First-principles data

With DFT (PBEsol), we obtain for wz-AlN:Mg,Ti with 16.7% Mg and 16.7% Ti as percentages of all cation sites ((0001) film, +2% biaxial strain, one Al32Mg8Ti8N48 SQS, lowest-barrier unconstrained switching path found, 48 f.u.) (remark: not checked against measurements) a switching barrier of 57.3 meV per formula unit.
Calculations on substoichiometric polar Pca2_1 ZrO2 with uncompensated oxygen vacancies occupying 3.12% of the O sublattice ((111) film at -2% biaxial strain, Zr32O62 cell, lowest unconstrained path found for polarization reversal in 32 formula units) with HSE06 on r2SCAN+rVV10 geometries (remark: not checked against measurements; the path passes a structure below both polar states; a path that begins at a vacancy wasn't tried) yield a switching barrier of 26.2 meV per formula unit.
Calculations on wurtzite-type AlN with yttrium substituted on 8.33% of the cation sites (uniform switching path through layered-hexagonal, (0001) film, ε_biax = +1%, one quasirandom Al44Y4N48 cell) with DFT (PBEsol) (remark: not checked against measurements) yield a switching barrier of 296.8 meV per formula unit and an energy of the reversed state relative to the start, with the dopants left in place of 0.4 meV per formula unit.
With r2SCAN+rVV10, we obtain for wz-GaN:Mg,W with 37.5% Mg and 12.5% W as percentages of all cation sites (zero pressure, single Ga24Mg18W6N48 SQS realization, uniform (no nucleation or domain walls) switching through the layered hexagonal structure) (remark: not checked against measurements; an electronic state is unsure) a switching barrier of 118.6 meV per formula unit, an energy of the reversed state relative to the start, with the dopants left in place of 17.2 meV per formula unit and a spontaneous polarization (half the charge switched along c) of 116.5 μC/cm².
Calculations on polar Pca2₁ HfO2 containing Gd on 6.25% of cation sites together with compensating O-site vacancies on 1.56% of O sites (biaxially strained (-2%) (111) film, single Hf30Gd2O63 SQS, coherent polarization reversal, O-crossing path through Pbcm (cation planes traversed)) with r2SCAN meta-GGA (remark: not checked against measurements) yield a switching barrier of 158.9 meV per formula unit, an energy of the reversed state relative to the start, with the dopants left in place of 9.7 meV per formula unit and a spontaneous polarization (half the charge switched along c) of 66.9 μC/cm².
Calculations on polar orthorhombic (Pca21) Hf0.5Zr0.5O2 with Lu on 6.25% of the cation sites and compensating vacancies on 1.56% of the O sites ((111) film at +2% biaxial strain, one quasi-random Hf15Zr15Lu2O63 cell, lowest unconstrained path found for polarization reversal in 32 formula units) with r2SCAN meta-GGA (remark: not checked against measurements) yield a switching barrier of 21.4 meV per formula unit.
With HSE06 on r2SCAN+rVV10 geometries, we obtain for polar o-phase Hf0.5Zr0.5O2 (Pca2_1) doped with La on 6.25% of cation sites, with 1.56% of the O sites vacant for charge compensation and a further 1.56% vacant uncompensated (stress-free, single Hf15Zr15La2O62 special quasirandom structure, collective polarization reversal through the nonpolar tetragonal intermediate) (remark: not checked against measurements; an electronic state is unsure) a switching barrier of 61.0 meV per formula unit.
Calculations on wz-AlN:Mg,Hf with 8.33% Mg and 8.33% Hf as percentages of all cation sites ((0001) film, -2% biaxial strain, one Al40Mg4Hf4N48 SQS, lowest-barrier unconstrained switching path found, 48 f.u.) with DFT-LDA (remark: not checked against measurements) yield a switching barrier of 95.8 meV per formula unit.
With DFT (PBEsol), we obtain for wurtzite ZnO with Be on 8.33% of the cation sites ((0001) film at +3% biaxial strain, one quasi-random Zn44Be4O48 cell, lowest unconstrained path found for polarization reversal in 48 formula units) (remark: not checked against measurements) a switching barrier of 44.9 meV per formula unit.
Calculations on polar Pca2₁ ZrO2 containing Ga on 6.25% of cation sites together with compensating O-site vacancies on 1.56% of O sites ((111) film, -1% biaxial strain, one Zr30Ga2O63 SQS, lowest-barrier unconstrained switching path found, 32 f.u.) with r2SCAN+rVV10 (remark: not checked against measurements; the polar phase is strongly distorted) yield a switching barrier of 18.0 meV per formula unit.
With HSE06 on r2SCAN+rVV10 geometries, we obtain for polar Pca2₁ HfO2 containing La on 6.25% of cation sites together with compensating O-site vacancies on 1.56% of O sites ((001) film, -1% biaxial strain, Hf30La2O63 SQS cell, homogeneous polarization switching with polar and spacer layers interchanged) (remark: not checked against measurements) a switching barrier of 69.9 meV per formula unit.
With DFT-LDA, we obtain for polar orthorhombic (Pca21) HfO2 with Sc on 6.25% of the cation sites and compensating vacancies on 1.56% of the O sites ((111) film at +1% biaxial strain, one quasi-random Hf30Sc2O63 cell, uniform polarization reversal with oxygen crossing the cation planes, through Pbcm) (remark: not checked against measurements) a switching barrier of 171.3 meV per formula unit, an energy of the reversed state relative to the start, with the dopants left in place of -1.3 meV per formula unit and a spontaneous polarization (half the charge switched along c) of 68.0 μC/cm².
With DFT (PBEsol), we obtain for wurtzite GaN with Li on 12.5% of the cation sites and Ti on 25% of the cation sites (stress-free, one quasi-random Ga30Ti12Li6N48 cell, uniform polarization reversal through the layered hexagonal structure) (remark: not checked against measurements) a switching barrier of 154.9 meV per formula unit, an energy of the reversed state relative to the start, with the dopants left in place of -4.4 meV per formula unit and a spontaneous polarization (half the charge switched along c) of 122.0 μC/cm².
Calculations on La,V-codoped polar orthorhombic HfO2 (Pca2₁) with 9.38% La and 9.38% V on the cation sites (cell relaxed to zero stress, single Hf26La3V3O64 SQS, all units switched together through Pbcm, oxygen penetrating the cation planes) with DFT (PBEsol) (remark: not checked against measurements; the polar phase is strongly distorted) yield a switching barrier of 123.2 meV per formula unit, an energy of the reversed state relative to the start, with the dopants left in place of 18.8 meV per formula unit and a spontaneous polarization (half the charge switched along c) of 83.1 μC/cm².
With r2SCAN+rVV10, we obtain for wurtzite AlN with Ti on 8.33% of the cation sites and C on 8.33% of the anion sites (zero pressure, single Al44Ti4C4N44 SQS realization, uniform (no nucleation or domain walls) switching through the layered hexagonal structure) (remark: not checked against measurements) a switching barrier of 173.3 meV per formula unit, an energy of the reversed state relative to the start, with the dopants left in place of 7.8 meV per formula unit and a spontaneous polarization (half the charge switched along c) of 131.9 μC/cm².
With DFT (PBEsol), we obtain for Ti-substituted Pca2₁ Hf0.5Zr0.5O2, 12.5% of cation sites ((001) film, -2% biaxial strain, one Hf14Zr14Ti4O64 SQS, lowest-barrier unconstrained switching path found, 32 f.u.) (remark: not checked against measurements; the path passes a structure below both polar states) a switching barrier of 20.1 meV per formula unit.
With r2SCAN meta-GGA, we obtain for Sr,W-codoped polar orthorhombic HfO2 (Pca2₁) with 3.12% Sr and 3.12% W on the cation sites (cell relaxed to zero stress, single Hf30SrWO64 SQS, all units switched together through Pbcm, oxygen penetrating the cation planes) (remark: not checked against measurements) a switching barrier of 171.1 meV per formula unit, an energy of the reversed state relative to the start, with the dopants left in place of 1.5 meV per formula unit and a spontaneous polarization (half the charge switched along c) of 70.0 μC/cm².
Calculations on Ti-substituted Pca2₁ Hf0.25Zr0.75O2, 3.12% of cation sites (σ = 0, Zr24Hf7TiO64 SQS (one configuration), lowest path found for P reversal of 32 f.u., no constraint on the path) with r2SCAN meta-GGA (remark: not checked against measurements; its saddle is one of uniform reversal) yield a switching barrier of 42.2 meV per formula unit.
Calculations on w-Al0.75Sc0.25N with 6.25% Hf and 2.08% compensating vacancies on the cation sublattice ((0001) film, +1% biaxial strain, one Al32Sc12Hf3N48 SQS, lowest-barrier unconstrained switching path found, 48 f.u.) with DFT-LDA (remark: not checked against measurements) yield a switching barrier of 38.1 meV per formula unit.
With HSE06 on r2SCAN+rVV10 geometries, we obtain for polar Pca2₁ Hf0.75Zr0.25O2 containing Sr on 3.12% of cation sites together with compensating O-site vacancies on 1.56% of O sites (mechanically free, single SQS configuration Hf23Zr8SrO63, uniform polarization flip, spacer layers turn polar and polar layers turn into spacers) (remark: not checked against measurements; may be too low, as this method's own top may lie elsewhere; another path to the same state is lower) a switching barrier of 55.3 meV per formula unit.
With DFT-LDA, we obtain for polar Pca2₁ Hf0.5Zr0.5O2 containing Ba on 3.12% of cation sites together with compensating O-site vacancies on 1.56% of O sites ((001) film, +1% biaxial strain, one Zr16Hf15BaO63 SQS, lowest-barrier unconstrained switching path found, 32 f.u.) (remark: not checked against measurements; the path passes a structure below both polar states) a switching barrier of 30.0 meV per formula unit.
With r2SCAN meta-GGA, we obtain for wurtzite Al0.75Sc0.25N with Si on 6.25% of the cation sites and compensating vacancies on 2.08% of the cation sites ((0001) film at +3% biaxial strain, one quasi-random Al32Sc12Si3N48 cell, lowest unconstrained path found for polarization reversal in 48 formula units) (remark: not checked against measurements) a switching barrier of 49.1 meV per formula unit.
Calculations on wz-GaN:Li,Si with 12.5% Li and 25% Si as percentages of all cation sites (zero pressure, single Ga30Si12Li6N48 SQS realization, uniform (no nucleation or domain walls) switching through the layered hexagonal structure) with HSE06 on r2SCAN+rVV10 geometries (remark: not checked against measurements) yield a switching barrier of 410.7 meV per formula unit.
Calculations on La,V-codoped polar orthorhombic ZrO2 (Pca2₁) with 3.12% La and 3.12% V on the cation sites (cell relaxed to zero stress, single Zr30LaVO64 SQS, all units switched together through Pbcm, oxygen penetrating the cation planes) with r2SCAN+rVV10 (remark: not checked against measurements) yield a switching barrier of 120.6 meV per formula unit, an energy of the reversed state relative to the start, with the dopants left in place of -1.1 meV per formula unit and a spontaneous polarization (half the charge switched along c) of 71.7 μC/cm².